Simulation summary

harmonic transition-state theory on rev-vdW-DF2 gives the surface step Ir(chd)* → Ir(cyclo[CH₂CHCHCHCHCH])* + H* on the Ir(211) surface (chd: 1,3-cyclohexadiene) (remark: this method missed its lab check on barriers; the barrier may be far too high, as the path may not begin at the reactant's lowest pose) a log10(kf/s⁻¹) at 200 °C of 10.0, a log10(kf/s⁻¹) at 300 °C of 10.5, a log10(kf/s⁻¹) at 400 °C of 10.9 and a log10(k_rev/s⁻¹) at 300 °C, per site at unit coverages of 4.6. harmonic transition-state theory on RPBE//rev-vdW-DF2 predicts that the decomposition of adsorbed Al(Me-amd)(C₂H₅)₂ to surface-bound Al(Me-amd)(C₂H₅) and C₂H₅ fragments over Al/Ru-terminated RuAl(110) (Me-amd: N,N'-dimethylacetamidinate) (remark: the reactant is unbound in this method, so this means little) has a log10(kf/s⁻¹) at 200 °C of 8.4, a log10(kf/s⁻¹) at 300 °C of 9.2 and a log10(kf/s⁻¹) at 400 °C of 9.7. harmonic transition-state theory on rev-vdW-DF2 gives the reaction Ru(CH2CHCHCH2)(PhEt)* + O* → Ru(CH2CHCHCH2)* + cyclo[C(CH2CH3)(O)CHCHCHCHCH]* on Ru(0001) (PhEt: ethylbenzene) (remark: this method missed its lab check on barriers; a bond is so stretched that an adsorbate may be little more than its pieces; the saddle is only one stage's, and another may be higher; a lower path, on which other bonds change too, may exist; the barrier may be far too high, as the path may not begin at the reactant's lowest pose; the path may not begin at the reactant's pose; DFT didn't follow the whole path) a log₁₀(k1/s⁻¹), forward step, per site with θ = 1 for each adsorbed reactant, T = 200 °C of -9.3, a log₁₀(k1/s⁻¹), forward step, per site with θ = 1 for each adsorbed reactant, T = 300 °C of -5.5 and a log₁₀(k1/s⁻¹), forward step, per site with θ = 1 for each adsorbed reactant, T = 400 °C of -2.8. harmonic transition-state theory on rev-vdW-DF2 gives the reaction SiCl₄* → SiCl₃* + Cl* on Si-terminated tetragonal MoSi₂(112) precovered with 8.1 CO per nm² (slab cell with a surface area of 1.24 nm²) (remark: this method missed its lab check on clean surfaces' barriers; the surface itself rearranges; the layer rearranges into a lower form than its reference; an adsorbed state may be short-lived; the layer has a lower arrangement that the search missed; counts from the reactant's rearranged layer; the top may be too high, as its layer is in a higher form than the reactant's; may include a further rebuilding of the surface; may be too fast, as any rise to the separated fragments isn't counted) a log10(kf/s⁻¹) at 200 °C of 0.6, a log10(kf/s⁻¹) at 300 °C of 2.6 and a log10(kf/s⁻¹) at 400 °C of 4.0.